C14H28N2O12Zn (space group P-1) was studied in r2SCAN+rVV10 shifted to the HSE06 gap, where its long-wavelength refractive index equals 1.65, its electronic dielectric constant equals 2.72, its 589 nm refractive index equals 1.68, its zero-frequency electronic birefringence Δn(0) equals 0.286, its optical anisotropy Δn (589 nm) equals 0.320 and its νd equals 31. Rb3HIBr (space group C2/m) was studied in r2SCAN+rVV10 shifted to the HSE06 gap, where its long-wavelength refractive index equals 1.63, its electronic dielectric constant equals 2.66, its 589 nm refractive index equals 1.66, its zero-frequency electronic birefringence Δn(0) equals 0.002, its optical anisotropy Δn (589 nm) equals 0.006 and its νd equals 26. Within r2SCAN shifted to the HSE06 gap+SOC, AcNpO6H2 (space group P-1) is found to have a long-wavelength refractive index of 1.94, an electronic dielectric constant of 3.78, a 589 nm refractive index of 2.00, a zero-frequency electronic birefringence Δn(0) of 0.242, an optical anisotropy Δn (589 nm) of 0.265 and a νd of 20. Within r2SCAN shifted to the HSE06 gap+SOC, Rb2Sc2HfTe6 (space group C2/m) is found to have a long-wavelength refractive index of 2.78, an electronic dielectric constant of 7.73, a 589 nm refractive index of 3.53, a zero-frequency electronic birefringence Δn(0) of 0.447, an optical anisotropy Δn (589 nm) of 1.007 and a direct absorption onset at α = 1 μm⁻¹ of 1.45 eV. C5H9Al3FN2O12P3 (space group P-1) was studied in r2SCAN+rVV10 shifted to the HSE06 gap, where its long-wavelength refractive index equals 1.56, its electronic dielectric constant equals 2.44, its 589 nm refractive index equals 1.57, its zero-frequency electronic birefringence Δn(0) equals 0.091, its optical anisotropy Δn (589 nm) equals 0.097 and its νd equals 59. Within r2SCAN+rVV10 shifted to the HSE06 gap, PuLaNIBr2 (space group C2/m) is found to have a long-wavelength refractive index of 2.16, an electronic dielectric constant of 4.69, a 589 nm refractive index of 2.28, a zero-frequency electronic birefringence Δn(0) of 0.031, an optical anisotropy Δn (589 nm) of 0.104 and a direct absorption onset at α = 1 μm⁻¹ of 2.42 eV. NaPH2Se2 (space group C2/m) was studied in r2SCAN+rVV10 shifted to the HSE06 gap, where its long-wavelength refractive index equals 2.08, its electronic dielectric constant equals 4.34, its 589 nm refractive index equals 2.17, its zero-frequency electronic birefringence Δn(0) equals 0.432, its optical anisotropy Δn (589 nm) equals 0.509 and its νd equals 15. C4H3N3 (space group Pc) was studied in r2SCAN+rVV10 shifted to the HSE06 gap, where its long-wavelength refractive index equals 1.77, its electronic dielectric constant equals 3.13, its 589 nm refractive index equals 1.81, its zero-frequency electronic birefringence Δn(0) equals 0.435, its optical anisotropy Δn (589 nm) equals 0.480 and its νd equals 27.